Computed values

Mn monomer at an A step (square microfacet) on Ru(0001) / transition-state theory on RPBE with PBEsol's prefactor (remark: the same calculation in r2SCAN+rVV10 missed its lab check on barriers) / step-down hop rate per path at 25 °C 910000 s⁻¹ / step-down hop rate per path at 100 °C 1.8e+07 s⁻¹ / step-down hop rate per path at 250 °C 5.5e+08 s⁻¹ / step-down hop rate per path at 400 °C 3.7e+09 s⁻¹